First-principles data

Ir5V in Cmmm, (010) slab, 11.4 Å slab by HISS (remark: doubtful: it includes the strain energy of another functional's geometry) → γ_surf 3.28 J/m²
Au3Y2Ca in P4/mmm, (101) slab, 10.1 Å slab by PET-OMat-S (machine-learned potential) → γ_surf 0.95 J/m²
SrS3 in Aea2, (100) slab, 13.5 Å slab by optB88-vdW → γ_surf 0.49 J/m²
SrKBr3 in Cmcm, (100) slab, 8.8 Å slab by r2SCAN → γ_surf 0.34 J/m²
AuSr2Sb in Fm-3m, (110) slab, 5.5 Å slab by PET-OMat-S (machine-learned potential) → γ_surf 0.47 J/m²
V2CGe MAX phase, (11-20) slab, 7.4 Å slab by HSEsol (remark: doubtful: it includes the strain energy of another functional's geometry) → γ_surf 2.85 J/m²
CuAuCs2Se2 in C2/m, (010) slab, 5.4 Å slab by r2SCAN+SOC (remark: doubtful: it includes the strain energy of another functional's geometry) → γ_surf 0.21 J/m²
Cu9Ag in C2/m, (100) slab, 12.1 Å slab by PBEsol → γ_surf 1.92 J/m²
NiPt5GeSi2 in Amm2, (010) slab, 17.3 Å slab by r2SCAN+rVV10 (remark: doubtful: it includes the strain energy of another functional's geometry) → γ_surf 1.91 J/m²
In3Se in R-3m, (11-20) slab, 7.8 Å slab by rev-vdW-DF2 (remark: doubtful: it includes the strain energy of another functional's geometry) → γ_surf 0.44 J/m²
Rb2KAs in P63/mmc, (0001) surface, 10.7 Å film by r2SCAN+SOC (remark: doubtful: it includes the strain energy of another functional's geometry) → γ_surf 0.18 J/m²
CrV3 in Immm, (010) slab, 4.1 Å slab by vdW-DF-cx (remark: doubtful: it includes the strain energy of another functional's geometry) → γ_surf 3.18 J/m²
Ag2Pd5La in I4/mmm, (100) slab, 10.4 Å slab by PBEsol → γ_surf 1.43 J/m²
GaAgSc in Immm, (100) slab, 8.9 Å slab by r2SCAN+D3(BJ)-ATM → γ_surf 1.62 J/m²
LiLaAg2P2 in P-3m1, (10-10) surface, 7.4 Å film by r2SCAN (remark: doubtful: it includes the strain energy of another functional's geometry) → γ_surf 1.21 J/m²
SnCo4Sc5 in P4/mmm, (110) slab, 6.5 Å slab by MACE-MPA-0 (machine-learned potential) → γ_surf 1.40 J/m²
Ag2Au2La in I4/mmm, (100) slab, 8.0 Å slab by HISS (remark: doubtful: it includes the strain energy of another functional's geometry) → γ_surf 1.01 J/m²
tetragonal Heusler Rh2MnSb, (100) slab, 4.1 Å slab by HSE06 (remark: doubtful: it includes the strain energy of another functional's geometry) → γ_surf 1.39 J/m²
Sc3Zr in P-6m2, (11-20) surface, 4.9 Å film by r2SCAN+SOC (remark: doubtful: it includes the strain energy of another functional's geometry) → γ_surf 1.38 J/m²
CuClI in P-1, (010) slab, 11.7 Å slab by r2SCAN (remark: doubtful: it includes the strain energy of another functional's geometry) → γ_surf 0.34 J/m²
AlPd2Pt in I4/mcm, (101) slab, 8.9 Å slab by EAM (force field) (remark: doubtful) → γ_surf 1.57 J/m²
Pt3Fe in P63/mmc, (10-11) slab, 9.7 Å slab by HSE06 (remark: doubtful: it includes the strain energy of another functional's geometry) → γ_surf 2.04 J/m²
Ti4SiC2S in P-6m2, (11-20) surface, 6.2 Å film by PBEsol → γ_surf 2.58 J/m²
BiZr in P4/nmm, (001) slab, 6.3 Å slab by PET-OMAD-S (machine-learned potential) → γ_surf 0.28 J/m²